- orthorhombic TiVP [Pnma]: r2SCAN meta-GGA mean Bader charge (Ti) 1.28 e, mean Bader charge (V) 0.62 e, mean Bader charge (P) -1.90 e
- orthorhombic Ho3InS6 [Pnnm]: r2SCAN meta-GGA mean Bader charge (Ho) 1.97 e, mean Bader charge (In) 1.44 e, mean Bader charge (S) -1.23 e
- C17H11Cl2N3O [P-1]: r2SCAN+rVV10 mean Bader charge (C) 0.21 e, mean Bader charge (H) 0.10 e, mean Bader charge (O) -1.17 e, mean Bader charge (N) -0.98 e, mean Bader charge (Cl) -0.24 e
- Yb2Ni21B6 [Fm-3m]: r2SCAN meta-GGA mean Bader charge (Yb) 1.38 e, mean Bader charge (Ni) -0.04 e, mean Bader charge (B) -0.31 e
- tetragonal Pu2Pt4GaSi3 [P-4m2]: r2SCAN meta-GGA mean Bader charge (Pu) 1.56 e, mean Bader charge (Pt) -1.53 e, mean Bader charge (Ga) 0.54 e, mean Bader charge (Si) 0.82 e
- NbRhZn2 [F-43m]: r2SCAN meta-GGA mean Bader charge (Nb) 1.11 e, mean Bader charge (Rh) -1.18 e, mean Bader charge (Zn) 0.03 e
- rhombohedral Ba2HfTiS6 [R-3m]: r2SCAN meta-GGA mean Bader charge (Ba) 1.58 e, mean Bader charge (Hf) 2.21 e, mean Bader charge (Ti) 1.89 e, mean Bader charge (S) -1.21 e
- rhombohedral Pr2Rh3Si [R-3m]: r2SCAN meta-GGA mean Bader charge (Pr) 1.38 e, mean Bader charge (Rh) -0.91 e, mean Bader charge (Si) -0.05 e
- rhombohedral Rb2Pa(IO3)6 [R-3]: r2SCAN meta-GGA mean Bader charge (Rb) 0.91 e, mean Bader charge (Pa) 2.78 e, mean Bader charge (I) 2.70 e, mean Bader charge (O) -1.15 e
- LiLaOTe [P4/nmm]: r2SCAN meta-GGA mean Bader charge (Li) 0.87 e, mean Bader charge (La) 2.04 e, mean Bader charge (O) -1.36 e, mean Bader charge (Te) -1.55 e
- monoclinic MgNiP4O12 [C2/c]: r2SCAN+U mean Bader charge (Mg) 1.80 e, mean Bader charge (Ni) 1.46 e, mean Bader charge (P) 3.89 e, mean Bader charge (O) -1.57 e
- Hf2TiNi2Pd2As4 [Pm]: r2SCAN meta-GGA mean Bader charge (Hf) 1.71 e, mean Bader charge (Ti) 1.45 e, mean Bader charge (Ni) -0.12 e, mean Bader charge (Pd) -0.63 e, mean Bader charge (As) -0.84 e
- tetragonal VCrPd14 [P4/mmm]: r2SCAN meta-GGA mean Bader charge (V) 1.32 e, mean Bader charge (Cr) 1.06 e, mean Bader charge (Pd) -0.17 e
- rhombohedral Pd3PtSe8 [R-3m]: r2SCAN+rVV10 mean Bader charge (Pd) 0.31 e, mean Bader charge (Pt) 0.19 e, mean Bader charge (Se) -0.14 e
- monoclinic K2MnCl4F2 [C2/m]: r2SCAN+U mean Bader charge (K) 0.89 e, mean Bader charge (Mn) 1.88 e, mean Bader charge (Cl) -0.57 e, mean Bader charge (F) -0.69 e
- tetragonal Nb5W3 [P4/mmm]: r2SCAN meta-GGA mean Bader charge (Nb) 0.46 e, mean Bader charge (W) -0.76 e
- hexagonal SmZnTl [P6_3/mmc]: r2SCAN meta-GGA mean Bader charge (Sm) 1.45 e, mean Bader charge (Zn) -0.27 e, mean Bader charge (Tl) -1.18 e
- orthorhombic Y4SnS2 [Cmcm]: r2SCAN+rVV10 mean Bader charge (Y) 1.45 e, mean Bader charge (Sn) -2.24 e, mean Bader charge (S) -1.79 e
- orthorhombic LaNiO3 [Pnma]: r2SCAN+U mean Bader charge (La) 2.17 e, mean Bader charge (Ni) 1.44 e, mean Bader charge (O) -1.20 e
- Li3Y2ScS6 [C2/m]: r2SCAN meta-GGA mean Bader charge (Li) 0.91 e, mean Bader charge (Y) 2.02 e, mean Bader charge (Sc) 1.89 e, mean Bader charge (S) -1.44 e
- monoclinic Ag2HgGeSe2S2 [C2]: r2SCAN+rVV10 mean Bader charge (Ag) 0.39 e, mean Bader charge (Hg) 0.51 e, mean Bader charge (Ge) 1.22 e, mean Bader charge (Se) -0.51 e, mean Bader charge (S) -0.74 e
- tetragonal Ba2PtCu3Sb4 [P-4m2]: r2SCAN meta-GGA mean Bader charge (Ba) 1.28 e, mean Bader charge (Pt) -0.95 e, mean Bader charge (Cu) -0.10 e, mean Bader charge (Sb) -0.33 e
- pyrochlore dysprosium ruthenate: r2SCAN meta-GGA mean Bader charge (Dy) 2.23 e, mean Bader charge (Ru) 1.90 e, mean Bader charge (O) -1.18 e
- tetragonal K2Na2TeS [P4mm]: r2SCAN+rVV10 mean Bader charge (K) 0.78 e, mean Bader charge (Na) 0.81 e, mean Bader charge (Te) -1.57 e, mean Bader charge (S) -1.62 e